[HSE] dolomite-type SrSn(BO3)2 [R-3]: theoretical least direct gap = 6.33 eV, density = 4.51 g/cm³, energy above competing phases = -15 meV/atom
[Meep, on r2SCAN+rVV10 with the gap of HSE06] BeSnSb2 [I-42d]: wire-grid extinction ratio at 193 nm = 14.9 dB, wire-grid transmittance at 193 nm = 32 %